{"compound": "reaction RhCp(CO)2(g) + 1/2 CH3OH(g) → Rh(s) + CpH(g) + 1/2 HCHO(g) + 2 CO(g)", "method": "r2SCAN+rVV10//rev-vdW-DF2", "remark": "this method missed its lab check, putting depositions too far uphill", "ZPE-uncorrected reaction energy (electronic energies only) [eV]": 2.13, "Gibbs free energy change at 200 °C for gaseous reactants and products each at 1 bar [eV]": 0.60, "Gibbs free energy change at 300 °C for gaseous reactants and products each at 1 bar [eV]": 0.32, "Gibbs free energy change at 400 °C for gaseous reactants and products each at 1 bar [eV]": 0.05}
{"compound": "Ni_Al at the CSL interface between NiAl(110) and wurtzite AlN(000-1) with N termination of the AlN", "system": "substitution on the most open Al site at one antisite atom per 0.93 nm², 8:11 surface-cell supercell, twisted 12.4°, AlN strained by 3.7% and -2.7%", "method": "DFT-r2SCAN", "remark": "not checked against measurements; an idealized interface, with no sites tried inside the AlN", "energy change on moving the solute from a substitutional site in bulk NiAl to the segregation site [eV]": 0.76}
{"compound": "monoclinic ZrO2", "space_group": "#14", "system": "pair made of a F dopant on an O site and an Y dopant on a Zr site, charge +1, spin 1/2, on the O site with 3 Zr at a mean 2.09 Å, about C1 symmetry, nucleus: Zr with 7 O at 2.05 to 2.28 Å, 2.18 Å from the atom with the most spin", "method": "DFT-HSE06", "quadrupolar coupling constant of ⁹¹Zr [MHz]": 20.3, "η": 0.63, "Voronoi atomic spin population ρ [electrons]": -0.014, "spin-up minus spin-down s occupation in the atom's PAW sphere [electrons]": -0.002, "atomic p spin population ρp (PAW sphere) [electrons]": -0.001, "d contribution to the site's PAW-sphere spin magnetisation [electrons]": -0.011}
{"compound": "wurtzite ZnO(0001) thin-film capacitor with its top and bottom Ta(110) electrodes shorted together", "system": "single domain, 8 cation planes thick, bcc Ta strained to the film's lattice", "method": "PBEsol with a finer k-mesh on r2SCAN+rVV10 geometries", "remark": "the same calculation in r2SCAN+rVV10 missed its lab check; an electrode reconstructed; an interface reacted; a band edge is near the Fermi level in r2SCAN+rVV10, so carriers may spill into the film; includes any change in the interface's bonding", "ΔφBn on switching P from pointing toward the electrode to pointing away from it [eV]": -0.59}